DFT results

clean p(2×2)-reconstructed Si(100) surface with asymmetric (buckled) dimers after uptake of 5.1 F atoms/nm², removal of one surface atom as SiF(g), surface area of 1.18 nm² per cell; HSE06//r2SCAN+rVV10 (remark: not checked against measurements; an upper bound); removal energy (at the easiest site found, with any ligands taken from the surface) 5.91 eV